First-principles data

| crystal | space group | system | functional | remark | result |
|---|---|---|---|---|---|
| polar orthorhombic ZrO$_{2}$ with Ce substituting for 6.25% of the cations | - | (111) thin film, in-plane biaxial strain +3%, one Zr$_{30}$Ce$_{2}$O$_{64}$ quasirandom supercell, homogeneous ferroelectric switching with the path passing through the tetragonal polymorph | r²SCAN+rVV10 | the tetragonal structure is distorted | mean travel of the anions relative to the cations 0.446 Å; effective charge of an anion over its travel -1.94 e |
| BN | F-43m | C on N's site next to a vacancy of B, in its lowest form at each charge | r2SCAN | not checked against measurements | lowest principal value of the elastic dipole (positive if it expands the crystal) (charge -2, Fermi level at the valence band top) -5.4 eV; middle principal value of the elastic dipole (positive if it expands the crystal) (charge -2, Fermi level at the valence band top) 14.7 eV; highest principal value of the elastic dipole (positive if it expands the crystal) (charge -2, Fermi level at the valence band top) 14.7 eV |
| CH2C(O)CHC(CH2)O adsorbed on Ru(0001) precovered with 3.9 O per nm² | - | 1.02 nm² cell | RPBE//rev-vdW-DF2 | the same calculation in rev-vdW-DF2 missed its lab check on clean surfaces | formation energy (against CH4(g), H2O(g) and H2(g)) 6.90 eV; change in adsorption energy from the clean surface (positive if weaker) 0.58 eV |
| N on O's site in amorphous Ga-Zn oxide (Ga:Zn = 1:2) | - | at an O site originally bonded to Ga at 1.83 Å, Ga at 1.85 Å, Zn at 1.99 Å | r2SCAN | a learned potential made the glass; not checked against measurements, and a related check on crystals missed; one site in one model | transition level above valence band (+1/-1) 0.29 eV |
| the reaction SiBr3CH3* → SiBr2CH3* + Br* on Si-terminated Mo3Si(110) | - | - | harmonic transition-state theory on r²SCAN+rVV10//rev-vdW-DF2 | the same calculation in rev-vdW-DF2 missed its lab check on barriers; DFT didn't follow the whole path | log10 of the backward rate constant in s⁻¹ (300 °C, per site at unit coverages) -0.6; log10 of the reaction probability per collision from the gas (300 °C) -1.2 |
| Ga dangling bond (backed by two As and one O) with added H near the interface of Al2O3 on Ga-terminated GaAs(001) | - | GaAs side, 0.7 Å from interface 1, i.e. the upper (001) face of GaAs with cation termination meeting Al$_{2}$O$_{3}$ | HSE06 | one site in one model; a lower structure may be missing; not checked against measurements | binding energy (positive if bound) relative to a free H atom (charge 0 before and after) 3.13 eV; binding energy (positive if bound) relative to a free H atom (Fermi level at the VBM of GaAs) 1.98 eV; binding energy (positive if bound) relative to a free H atom (Fermi level at mid-gap of GaAs) 2.61 eV; binding energy (positive if bound) relative to a free H atom (Fermi level at the CBM of GaAs) 3.00 eV |
| bare amorphous HfO2 | - | reaction [C2H6N]* + HfCl4 → Cl* + [C2H6N]HfCl3* at a full inhibitor layer of (dimethylamino)trimethylsilane (bound by SiMe3(NMe2) → SiC3H9* + C2H6N*; 0.8 per nm²), 1.19 nm² cell, gas at 10 Pa | transition-state theory on HSE06-D3(BJ)//r²SCAN+rVV10 | not checked against measurements; a higher saddle may lie on the way; an upper limit; in the adsorbed product the ligand only bridges to the surface; one patch of a glass that a learned potential made; other bonds change too; with estimated vibrations | log10 of the net rate per site in s⁻¹, ignoring competing reactions (150 °C) 4.2; log10 of the net rate per site in s⁻¹, ignoring competing reactions (250 °C) 4.1; log10 of the net rate per site in s⁻¹, ignoring competing reactions (350 °C) 4.1 |
| polar orthorhombic (Pca21) Hf0.5Zr0.5O2 with Gd on 12.5% of the cation sites and compensating vacancies on 3.12% of the O sites | - | (001) film at -2% biaxial strain, one quasi-random Hf14Zr14Gd4O62 cell, single domain, axis 1 the long one and 3 along the polarization as counted from fluorite | r2SCAN | not checked against measurements | piezoelectric constant e33 -0.25 C/m²; piezoelectric constant e31 0.06 C/m²; piezoelectric constant e32 -1.28 C/m²; piezoelectric constant e15 0.32 C/m²; piezoelectric constant e24 0.83 C/m² |
| an N dangling bond (backed by two Si) with added H near the interface of nitrided SiO2 on Si0.75Ge0.25(110) strained to Si | - | 0.2 Å into the Si0.75Ge0.25 from interface 2 | HSE06 | one site in one model; the defect moves or rebonds away from this site; a lower structure may be missing; this method missed its lab check | binding energy (positive if bound) relative to a free H atom (charge 0 before and after) 3.44 eV; binding energy (positive if bound) relative to a free H atom (Fermi level at the VBM of Si0.75Ge0.25) 3.08 eV; binding energy (positive if bound) relative to a free H atom (Fermi level at mid-gap of Si0.75Ge0.25) 3.44 eV; binding energy (positive if bound) relative to a free H atom (Fermi level at the CBM of Si0.75Ge0.25) 3.44 eV |
| NH$_{2}$/NH-terminated amorphous Si$_{3}$N$_{4}$ (4.3 NH$_{2}$/nm², 4.3 NH/nm²) | - | reaction N-[C3H7Cl2Si]* + HfCp(NMe2)3 → N-Hf(C5H5)(NMe2)2* + [C3H7Cl2Si]NMe2 (HfCp(NMe2)3 = (cyclopentadienyl)tris(dimethylamido)hafnium) at a full inhibitor layer of trichloro(propyl)silane (bound by Si(nPr)Cl3 + H* → SiC3H7Cl2* + HCl; 2.6 per nm²), less one molecule per cell,, surface cell area 1.16 nm², p = 10 Pa | transition-state theory on HSE06-D3(BJ)//r²SCAN+rVV10 | not checked against measurements; from a constrained structure, not a true saddle; its edge-sharing tetrahedra may be unusually reactive; one patch of a glass that a learned potential made; the final products' energy is unknown; the slab has a lower form; with estimated vibrations | log10 of the net rate per site in s⁻¹, ignoring competing reactions (150 °C) -45.5; log10 of the net rate per site in s⁻¹, ignoring competing reactions (250 °C) -38.1; log10 of the net rate per site in s⁻¹, ignoring competing reactions (350 °C) -33.1 |
| amorphous InGaZnO4 | - | Zn atom (bonded to 4 O; 3.85 Å from the defect) at an O vacancy holding one H (charge -1; as H on metal; the missing O was bonded to 3 In and 1 Zn; nearest metals In at 2.1 Å, Zn at 2.3 Å, In at 2.5 Å, In at 2.8 Å and Ga at 3.0 Å) | r2SCAN | not checked against measurements; a learned potential made the glass; it may ionize in a larger cell; metals trap two of the electrons, and in HSE06 such forms are almost never as stable as charge +1; includes a lasting rearrangement of the glass; without the cell's charged background, about 0.2 eV higher per unit of positive charge; with the core hole its sign may differ | initial-state Zn 1s binding-energy shift (relative to its element's mean in the defect-free film) -0.10 eV; initial-state Zn 1s binding-energy shift (relative to the same atom without the defect) -0.06 eV |
| (110) face of bare tungsten | - | ordered monolayer of the thiol C12H10S (R-SH → RS* + ½ H2, R = biphenyl-4-yl), coverage 3.54 molecules nm⁻², 1 per surface cell | rev-vdW-DF2 | this kind of calculation missed its lab check; such tilts were far too large | tilt of the tails from the surface normal 42 degrees |
| Si(100)-(2×1), with one H on each dimer atom | - | etch step (*Ge)(*Si)(*SiH)SiH + HCl(g) → (*Si)(*SiH)SiHCl + *GeH (HCl breaking the Si-Ge back bond; Ge in place of one of the site's Si neighbours), 1.18 nm² cell | transition-state theory on HSE06-D3(BJ)//r²SCAN+rVV10 | r2SCAN+rVV10 missed its lab check on barriers; a lower path may exist | log10 of the rate of crossing the barrier in s⁻¹ (from the gas at 1 Torr, per free site, 25 °C) -17.1; log10 of the rate of crossing the barrier in s⁻¹ (from the gas at 1 Torr, per free site, 250 °C) -8.4; log10 of the rate of crossing the barrier in s⁻¹ (from the gas at 1 Torr, per free site, 600 °C) -3.6; log10 of the rate constant of crossing the barrier in s⁻¹ (from the adsorbed state, 25 °C) -11.3; log10 of the rate constant of crossing the barrier in s⁻¹ (from the adsorbed state, 250 °C) -1.4 |
| gaseous InC8F3H15NO, the monomer of In2(C6H9F3NO)2(Me)4 (C6H9F3NO has SMILES CC(C)(C)N=C([O-])C(F)(F)F) | - | from the crystal with space group P21/c, 2 formula units per primitive cell, hypothetical packing copied from the Al analogue, an ordered model of a disordered crystal | rev-vdW-DF2 | - | dipole moment 3.91 D |
| monoclinic ZrO2 | P21/c | Cu on Zr's site, charge +1, spin 1, about C1 symmetry, nucleus: O with 1 Cu at 1.84 Å and 2 Zr at 2.36 to 2.44 Å, with the most spin | HSE06 | a lower, rearranged state exists | principal ¹⁷O hyperfine value (smallest in size) 31.8 MHz; principal ¹⁷O hyperfine value (middle in size) 33.6 MHz; principal ¹⁷O hyperfine value (largest in size) -159 MHz; core-polarization part of the isotropic ¹⁷O hyperfine coupling 59.4 MHz |
| amorphous mixed oxide of indium, gallium and zinc in the atomic proportions 4:1:1 | - | Zn atom (bonded to 4 O; 2.70 Å from the defect) at interstitial H (charge -1; as H on metal; nearest metals Zn at 1.7 Å, Ga at 1.7 Å, Zn at 2.3 Å, Zn at 2.7 Å and Ga at 3.1 Å) | r2SCAN | not checked against measurements; a learned potential made the glass; usually not the lowest form at this charge; without the cell's charged background, about 0.2 eV higher per unit of positive charge; with the core hole its sign may differ | initial-state Zn 1s binding-energy shift (relative to its element's mean in the defect-free film) -0.26 eV; initial-state Zn 1s binding-energy shift (relative to the same atom without the defect) 0.02 eV |
| gas-phase dissociation TiCl2(NMe2)2⁻ → TiCl(NMe2)2 + Cl⁻ | - | - | ωB97M-V//ωB97X-D3(BJ) | not checked against measurements | dissociation energy at 0 K 2.43 eV |
| bare W(110) versus amorphous SiO2 with 4.1 OH per nm² | - | initial uptake of HfCl4 after the inhibitor butyl(dimethylamino)dimethylsilane (100 Pa; a full layer wherever it stays), precursor at 10 Pa | transition-state theory on optB88-vdW//r²SCAN+rVV10 (no better than guessing on published processes) | r2SCAN+rVV10 missed its lab check on sticking probabilities; first steps on ideal surfaces, not a film's selectivity; one patch of a glass that a learned potential made; the limits are for a further step that takes 1 s or no time; the slab has a lower form; this approach missed its lab check on selectivity; uptake on SiO2 may be too high; uptake on W(110) is rough | lower limit of log10 of the uptake rate on W(110) over that on SiO2 (150 °C) 1.0; lower limit of log10 of the uptake rate on W(110) over that on SiO2 (250 °C) -1.8; lower limit of log10 of the uptake rate on W(110) over that on SiO2 (350 °C) -3.7; upper limit of log10 of the uptake rate on W(110) over that on SiO2 (150 °C) 3.3; upper limit of log10 of the uptake rate on W(110) over that on SiO2 (250 °C) 3.5; upper limit of log10 of the uptake rate on W(110) over that on SiO2 (350 °C) 3.5 |
| gaseous Al(vinyl) | - | name: vinylaluminium | ωB97X-D3(BJ) | - | zero-point energy 1.113 eV; lowest harmonic wavenumber 181 cm-1; highest harmonic wavenumber 3169 cm-1 |
| gaseous SiCl3(NH3) | - | name: amminetrichlorosilicon | ωB97M-V//ωB97X-D3(BJ) | not checked against measurements | vertical ionization energy 7.78 eV; adiabatic ionization energy 5.23 eV; vertical electron affinity 1.29 eV; adiabatic electron affinity (the anion is in loosely held pieces) 2.95 eV; anion vertical detachment energy (the anion is in loosely held pieces) 4.07 eV |
| aqueous complexation reaction [Fe(NH$_{3}$)$_{4}$(H$_{2}$O)$_{2}$]3+ + NH$_{3}$ = [Fe(NH$_{3}$)$_{5}$(H$_{2}$O)]3+ + H$_{2}$O | - | - | ωB97M-V/C-PCM//B3LYP-D4 with no outer waters | the same calculation in ωB97M-V/SMD missed its lab check | log10 of the binding constant at 25 °C 3.8 |
| the gas-phase dissociative ionization e⁻ + Hdmap → (CH3)2NCH2CHCH3 + OH⁺ + 2 e⁻ | - | parent molecule: 1-dimethylamino-2-propanol | r²SCAN-D4//ωB97X-D3(BJ) | - | thermochemical threshold energy at 0 K 16.82 eV |
| a shorted capacitor of polar (Pca21) Hf0.5Zr0.5O2 (001) between TaN(001) electrodes | - | 8 cation planes thick, ordered alloy, rock-salt TaN strained to fit the film, abrupt single-domain model, polarization counted from cubic fluorite | LDA on r²SCAN+rVV10 geometries | not checked against measurements; the electrode is strained by up to 6.9% | out-of-plane electric field in the film (negative if it opposes the polarization) -1.5 MV/cm |
| gas-phase formation of RuHF4 and AlH2F from RuF5 and AlH3 via ligand exchange | - | - | ωB97X-D3(BJ) | - | Ru-F distance (reacting bond in the first reactant) 1.83 Å; Ru-F Mayer bond order (reacting bond in the first reactant) 0.89; Hirshfeld charge on the Ru in the first reactant 1.02 e; Al-H distance (reacting bond in the second reactant) 1.59 Å; Al-H Mayer bond order (reacting bond in the second reactant) 0.95; Hirshfeld charge on the Al in the second reactant 0.49 e |
| amorphous In-Ga-Zn oxide (In:Ga:Zn = 1:3:2) | - | nearest metal to an H on metal at interstitial H (charge -1) | r²SCAN ΔSCF | not checked against measurements; a learned potential made the glass; without the cell's charged background, about 0.2 eV higher per unit of positive charge; some sites include a lasting rearrangement of the glass; most sites probably have a lower form | core-level In 3d binding-energy shift (relative to its element's mean in the defect-free film, lowest of 4 sites where that is In) -0.56 eV; core-level In 3d binding-energy shift (relative to its element's mean in the defect-free film, highest of 4 sites where that is In) 0.19 eV |
| wurtzite GaN with Sc on 33.3% of the cation sites, with the dopants confined to every second basal plane | - | stress-free, Ga32Sc16N48 cell, lowest unconstrained path found for polarization reversal in 48 formula units | r²SCAN+rVV10 | - | volume per cation site (at the transition state) 25.10 Å³; c/a ratio (at the transition state) 1.612; calculated band gap (at the transition state) 2.17 eV |
| disilicon dinitride oxide | Cmc2$_{1}$ | nearest-neighbor O$_\text{N}$–H$_\text{i}$ pair, charge +1, spin 1/2, about C1 symmetry, nucleus: O with 3 Si at 1.77 to 1.80 Å, part of the defect, 2.9 Å from the atom with the most spin | r²SCAN on HSE06 geometries | this charge is never the stable one | quadrupole coupling eQVzz/h of ¹⁷O 6.35 MHz; net spin on the atom (in its Voronoi cell) 0.003 electrons |
| aqueous conversion of [In(C6H4O2)(H2O)4]⁺ (octahedral, singlet, ligand bound by 2 phenolic O) to [In(C6H5O2)(OH)(H2O)3]⁺ (octahedral, singlet, ligand bound by 1 phenolic O and 1 phenolic OH, protonated at coordinated phenolic O) | - | balanced by liquid water; ligand, in any protonation state: catecholate | PBE0-D3(BJ)/SMD//B3LYP-D4 with no outer waters | not checked against measurements | standard Gibbs energy change at 25 °C 21.9 kJ/mol |
| gaseous Hf(OMe)4(CO) | - | name: carbonyltetramethoxohafnium | binary-encounter-Bethe (BEB) theory on Hartree-Fock orbitals with an ωB97M-V threshold | not checked against measurements; Hartree-Fock's electronic state may differ from DFT's | total electron-impact ionization cross section at 10 eV 0.138 Å²; total electron-impact ionization cross section at 12 eV 0.810 Å²; total electron-impact ionization cross section at 15 eV 2.65 Å²; total electron-impact ionization cross section at 20 eV 6.94 Å²; total electron-impact ionization cross section at 30 eV 14.5 Å²; total electron-impact ionization cross section at 50 eV 21.5 Å² |
| bare TiN(100) | - | N,N-dimethylaniline adsorbed, 1.16 nm² cell, gas at 10 Pa | transition-state theory on optB88-vdW//r²SCAN+rVV10 | not checked against measurements | log10 of the equilibrium fractional coverage by the intact molecule, ignoring reactions (250 °C) -1.6 |
| CH$_{2}$CH$_{2}$OH* → CH$_{2}$CHOH* + H* on Pt(111) | - | - | optB88-vdW//rev-vdW-DF2 | the same calculation in rev-vdW-DF2 missed its lab check | activation barrier from the adsorbed reactant 0.51 eV |
| gaseous SbH | - | name: antimony monohydride | ωB97M-V//ωB97X-D3(BJ) | - | Sb 5p share of the extra electron's orbital in the relaxed anion 99 %; root-mean-square radius of the extra electron's orbital in the relaxed anion 2.0 Å |